First-principles data

Task: estimate the DFT (PBEsol) result for anatase TiO2 with 2 Al for Ti and 1 O vacancy in 8 formula units (one quasi-random cell, stress-free) (remark: the same calculation in r2SCAN+rVV10 missed its lab check; the anatase cell is partly reconstructed; these methods wrongly put other TiO2 phases below rutile).
Answer: total-energy difference (this phase minus rutile) -70.0 meV per formula unit

Q: What does r²SCAN ΔSCF on r²SCAN+rVV10 geometries give for an N atom (in C2H7NSi; bonded to 2 C and Si, and to Al of the surface) of reacted SiH3(NMe2) (split into C2H7NSi (on Al and Ru) and 2 × H (on Ru)) on clean RuAl(110) (adsorbate coverage of 1.00 per nm²) (remark: its lab check passed, but had no case like this; other products may be lower)?
A: The N 1s core-level binding energy relative to EF (calibrated against one experimental peak) is 398.47 eV.

Q: What does r²SCAN+rVV10//rev-vdW-DF2 give for the splitting of surface-bound HF into adsorbed fluorine and hydrogen atoms on Al-terminated CuAl2(001) in the θ phase (remark: not checked against measurements)?
A: The reaction energy at infinite separation of the adsorbed species is -1.60 eV.

Task: estimate the DFT (r2SCAN) result for SiGe (F-43m) with Sn on 6.25% of the Ge sites (1.5×10²¹ cm⁻³) (ordered alloy, periodic array of neutral dopants, at the undoped r2SCAN lattice, no spin-orbit coupling) (remark: not checked against measurements).
Answer: energy separation of the L valley from the lowest conduction band minimum in the undoped crystal 0.421 eV and shift of the L-point conduction band valley relative to EC after doping 0.051 eV